DFT results

* monoclinic AlBH₈Mg (P2): r²SCAN+rVV10 magnetization M 0.00 μ_B/atom
* rhombohedral tin bromide SnBr₃ (R3̄): r²SCAN+rVV10 E_f -0.73 eV per atom
* triclinic thallium tin sulfide Tl₂SnS₃ (P1̄): r²SCAN calculated direct gap E_g^dir 1.70 eV; vs lab value: Tl2SnS3 (monoclinic, C2/m): band gap 1.44 eV
* cubic sodium palladium arsenide Na₄Pd₇As₆ (Im3̄m): r²SCAN magnetization M 0.00 μ_B/atom
* tetragonal potassium iron oxide KFeO (I4/mmm): r²SCAN magnetization M 0.00 μ_B/atom
* orthorhombic radium strontium hafnium oxide RaSrHf₂O₆ (Pmma): r²SCAN (remark: without LO-TO splitting) highest optical phonon frequency at Γ 822 cm⁻¹
* tetragonal lithium indium aluminum sulfide Li₂InAlS₄ (I4̄): r²SCAN+rVV10 formation energy with respect to competing phases 1 meV per atom
* cubic Laves phase EuPt₂: r²SCAN incompressibility 146 GPa